Calculated properties

formula & symmetry & case & theory & work function [eV] \\
\hline
FeCo2Ge2As4 & No. 14 & (1 0 0) face, spin-paired calculation & DFT-r2SCAN & 5.15 \\
ScWRu2 & No. 225 & (2 2 1) face & DFT-r2SCAN & 3.90 \\